First-principles data

Formula; Space group; System; Method; Result
Tl2SrO2; R-3m, No. 166; -; r²SCAN+rVV10; V/N 20.5 A^3/atom
Na3HO; R3c, No. 161; -; DFT-HSE06; theoretical bandgap energy 3.90 eV
4H-PbI2; P63mc; -; r²SCAN+rVV10; "lowest Γ-point optical vibrational wavenumber 15 1/cm; highest phonon frequency at Γ with the non-analytical term correction 127 1/cm; minimum eigenvalue of the static dielectric tensor 5.62"
Cs4ZrTe3Se; Pnma, No. 62; -; r²SCAN+rVV10; magnetization M 0.00 μ_B/atom
CsSnBiAs2; P3m1, No. 156; -; r²SCAN+rVV10; theoretical bandgap energy 0.47 eV
sodium bismuth disulfide (NaBiS2); Cccm, No. 66; -; r²SCAN+rVV10; "conduction-band density of states effective mass 0.46 m₀; m*e along the lightest axis 0.17 m₀; maximum directional electron effective mass 2.37 m₀; energy separation to the next conduction band at the CBM 0.20 eV; valence-band DOS effective mass 0.56 m₀; lowest hole effective mass in any crystal direction 0.16 m₀"
ScTaO3F2; Pba2, No. 32; -; DFT-HSE06; theoretical bandgap energy 4.26 eV
caesium aluminium molybdate (CsAlMo2O8); P-3m1, No. 164; -; DFT-r2SCAN; formation energy -2.45 eV per atom
LaBeON; I212121, No. 24; -; DFT-r2SCAN; V/N 12.0 A^3/atom
Pd3TlPbS2; R-3m, No. 166; -; DFT-r2SCAN; "root mean square Fermi velocity 3.42 10⁵ m/s; ωp,mid/ωp,min 1.1"
Ge2P2S6; R-3, No. 148; -; r²SCAN+rVV10; "theoretical density 2.86 g/cm^3; decomposition energy (negative if stable) 149 meV/atom; cohesive energy (E_coh) 3.53 eV per atom"
delafossite CuRhO2; -; temperature: 300, mass of: Cu, mass: 7.0; Boltzmann equation in r²SCAN, with Cu's mass set to 7; "κl,avg (300 K, BTE, r2SCAN, mass of one element modified) 102.62 W/mK; maximum directional κL at 300 K from the r2SCAN phonon Boltzmann transport equation with one element's mass modified 116.41 W/mK; κ_lat along the lowest-conductivity axis (T = 300 K, BTE, r²SCAN, mass of one atomic species changed) 75.03 W/mK; ratio of maximum to minimum directional lattice thermal conductivity at 300 K from the Boltzmann transport equation with r2SCAN and an altered atomic mass for one element 1.55; κ_lat (avg., isotopically pure, 300 K, r2SCAN-BTE, mass of one element modified) 102.84 W/mK; average phonon linewidth-to-frequency ratio at 300 K from the r2SCAN Boltzmann transport equation with the mass of one element modified 0.6 %"
LiScTe2; I41/amd, No. 141; -; DFT-r2SCAN; magnetization M 0.00 μ_B/atom
CaYSe2; P4/mmm, No. 123; -; r²SCAN, from the optical spectrum; Drude plasma frequency 4.66 eV
wurtz-stannite Li2CdGeO4; -; -; DFT-PBE; "mh* along the heaviest direction 18.07 m₀; valence-band DOS effective mass 8.14 m₀; separation ΔE between the top valence band and the next lower band at the hole band edge 0.00 eV; smallest separation ΔE_min to the next band for near-edge hole states 0.00 eV"
Ga4Te7Cl2; P2/m, No. 10; -; r²SCAN+rVV10; electron effective mass m* 0.34 m₀